DFT results

ZnAu2MgBa(1 0 0) surface [I-4m2], 4.3 Å film by r2SCAN+SOC => density of states within about 0.2 eV of the Fermi energy 0.436 states/eV per atom
RhIr8, (100) slab, about 8 Å thick ({110} on the underlying cubic axes) by MS1 => density of states within about 0.2 eV of the Fermi energy 1.114 states/eV per atom
SnWV(1 0 1) surface [I4/mmm], 9.4 Å film by hybrid DFT (HSE06) => density of states within about 0.2 eV of the Fermi energy 0.611 states/eV per atom
LaRh2P2 [I4/mmm], (100) surface, 8.3 Å film by HISS => density of states within about 0.2 eV of the Fermi energy 0.393 states/eV per atom
SnSc2N(11-20) surface [P6_3/mmc], 6.5 Å film by DFT (LDA) => density of states within about 0.2 eV of the Fermi energy 0.712 states/eV per atom
AlPd2(1 0 0) surface [Pnma], 5.4 Å film by DFT (PBEsol) => density of states within about 0.2 eV of the Fermi energy 0.495 states/eV per atom
Al2Cr, (001) slab, about 12 Å thick by DFT (r2SCAN) => density of states within about 0.2 eV of the Fermi energy 0.439 states/eV per atom, spin polarization around the Fermi energy 1.85 %, largest local spin magnetic moment μ_spin 3.558 μB
Sc3RhGaAl2Sn2 [Amm2], (010) surface, 6.0 Å film by hybrid DFT (HSE06) (remark: doubtful) => density of states within about 0.2 eV of the Fermi energy 0.472 states/eV per atom
In3Au2PtY3(10-10) surface [P-62m], 13.3 Å film by DFT (PBEsol) (remark: doubtful) => density of states within about 0.2 eV of the Fermi energy 0.752 states/eV per atom
Pd7ZnSb2As2 [I4/mmm], (100) surface, 8.0 Å film by DFT (r2SCAN) => density of states within about 0.2 eV of the Fermi energy 0.401 states/eV per atom
RuNb2(0 0 1) surface [I4/mmm], 9.6 Å film by optB88-vdW => density of states within about 0.2 eV of the Fermi energy 1.549 states/eV per atom
Heusler Pd2MgSb by DFT (LDA) => density of states within about 0.2 eV of the Fermi energy 0.332 states/eV per atom, average v_F 7.646 10⁵ m/s
Ti2MoAu [Fm-3m] by DFT (PBEsol) => density of states within about 0.2 eV of the Fermi energy 0.948 states/eV per atom, average v_F 3.139 10⁵ m/s, VRH shear modulus G 64.29 GPa, E_VRH 172.8 GPa, single-crystal elastic constant C11 257.5 GPa, single-crystal elastic constant C12 148.1 GPa
RuLa5Te4, (001) slab, about 10 Å thick (on the ordered crystal's own axes), with Ir for the outermost Ru by hybrid DFT (HSE06) => density of states within about 0.2 eV of the Fermi energy 0.553 states/eV per atom
L1₂-ordered AgPt3(3 1 1) surface, 7.1 Å film by hybrid DFT (HSE06) (remark: doubtful) => density of states within about 0.2 eV of the Fermi energy 0.714 states/eV per atom
CuAl, (010) slab, about 8 Å thick (on the ordered crystal's own axes), with Sn for the outermost Al by optB86b-vdW => density of states within about 0.2 eV of the Fermi energy 0.298 states/eV per atom
GdSr2O4(0 1 0) surface [Pbam], 10.0 Å film by DFT (PBEsol) => density of states within about 0.2 eV of the Fermi energy 0.583 states/eV per atom, spin polarization around the Fermi energy 99.78 %, largest local spin magnetic moment μ_spin 6.608 μB
Al2InNi3, (110) slab, about 8 Å thick (on the ordered crystal's own axes), with Si for the outermost Al by DFT (r2SCAN) => density of states within about 0.2 eV of the Fermi energy 0.489 states/eV per atom
CrRu2 [C2/m], (100) surface, 4.6 Å film by r2SCAN+rVV10 => density of states within about 0.2 eV of the Fermi energy 1.173 states/eV per atom
GaScY(1 0 0) surface [P4/nmm], 12.7 Å film by HSEsol => density of states within about 0.2 eV of the Fermi energy 0.862 states/eV per atom
Ca2BiAs [P4/mmm], (110) surface, 10.0 Å film by HSEsol (remark: doubtful) => density of states within about 0.2 eV of the Fermi energy 0.643 states/eV per atom
GaAgAu2Ba [I-4m2] by hybrid DFT (HSE06) => density of states within about 0.2 eV of the Fermi energy 0.350 states/eV per atom
rock-salt CrN [Fm-3m], (001) surface, 6.1 Å film by LDA (VWN) (remark: not the ground state) => density of states within about 0.2 eV of the Fermi energy 0.922 states/eV per atom, spin polarization around the Fermi energy 28.90 %, largest local spin magnetic moment μ_spin 1.609 μB
Ni4CoFe5 [P4/m] by hybrid DFT (HSE06) => density of states within about 0.2 eV of the Fermi energy 0.265 states/eV per atom, spin polarization around the Fermi energy -20.08 %, largest local spin magnetic moment μ_spin 3.319 μB
Pt2CoW(1 0 0) surface [I4/mmm], 3.8 Å film by hybrid DFT (HSE06) => density of states within about 0.2 eV of the Fermi energy 0.413 states/eV per atom, spin polarization around the Fermi energy -6.52 %, largest local spin magnetic moment μ_spin 2.080 μB
Co5CuAl6 [Cmmm], (010) surface, 18.2 Å film by DFT (LDA) => density of states within about 0.2 eV of the Fermi energy 0.583 states/eV per atom, largest local spin magnetic moment μ_spin 0.001 μB
Rh2HoB2C [I4/mmm] by PBEsol+SOC (remark: not the ground state) => density of states within about 0.2 eV of the Fermi energy 0.984 states/eV per atom, largest local spin magnetic moment μ_spin 3.513 μB, magnitude of the largest atomic orbital magnetic moment 3.919 μB
Cu2Ba3O5(0 1 0) surface [Immm], 8.1 Å film by DFT (PBEsol) => density of states within about 0.2 eV of the Fermi energy 0.706 states/eV per atom
InTi(1 1 0) surface [Pmma], 10.2 Å film by DFT (LDA) => density of states within about 0.2 eV of the Fermi energy 1.149 states/eV per atom
Mo4Zr(1 0 0) surface [I4/m], 7.2 Å film by HSEsol => density of states within about 0.2 eV of the Fermi energy 0.638 states/eV per atom
InPd2U2(1 0 0) surface [P4/mbm], 3.7 Å film by DFT (PBEsol) => density of states within about 0.2 eV of the Fermi energy 2.676 states/eV per atom, spin polarization around the Fermi energy 42.72 %, largest local spin magnetic moment μ_spin 2.305 μB
PtY2Te(10-10) surface [R-3m], 10.6 Å film by DFT (r2SCAN) => density of states within about 0.2 eV of the Fermi energy 0.531 states/eV per atom